TaWO$_4$ in Cm was studied in v2-sregTM, where its density of states N(E) averaged over approximately E$_F$ ± 0.2 eV equals 0.345 states/eV per atom.
the CoPt$_2$ (100) surface in I4/mmm (slab thickness = 6.7 Å) was studied in DFT-HSE06, where its density of states N(E) averaged over approximately E$_F$ ± 0.2 eV equals 0.326 states/eV per atom, its spin polarisation in the vicinity of the Fermi level equals 3.85 % and its highest spin moment of any atom equals 2.432 μ_B.
Within DFT-HSE06, the (001) surface of CaAg2Sn in Pmmn (10.6 Å film) is found to have a density of states N(E) averaged over approximately E$_F$ ± 0.2 eV of 0.176 states/eV per atom.
Within SOGGA, the (110) surface of V3Al in P4/mmm (6.5 Å film) is found to have a density of states N(E) averaged over approximately E$_F$ ± 0.2 eV of 1.218 states/eV per atom.
the La$_4$CuZn (110) surface in P4/mmm (slab thickness = 7.9 Å) was studied in WC, where its density of states N(E) averaged over approximately E$_F$ ± 0.2 eV equals 1.090 states/eV per atom.
MnIrCoAl in F-43m was studied in DFT-PBEsol, where its density of states N(E) averaged over approximately E$_F$ ± 0.2 eV equals 0.522 states/eV per atom, its average electron speed at the Fermi level equals 1.602 10⁵ m/s, its spin polarisation in the vicinity of the Fermi level equals 91.39 %, its G$_{VRH}$ equals 106.5 GPa, its VRH Young's modulus equals 277.0 GPa and its C$_{11}$ equals 314.8 GPa.
the BaIrO$_5$ (001) surface in P$\bar{1}$ (slab thickness = 13.2 Å) was studied in DFT-PBEsol, where its density of states N(E) averaged over approximately E$_F$ ± 0.2 eV equals 0.733 states/eV per atom.
RhPt$_5$Pd$_4$ in P4/mmm was studied in DFT-HSE06, where its density of states N(E) averaged over approximately E$_F$ ± 0.2 eV equals 1.176 states/eV per atom.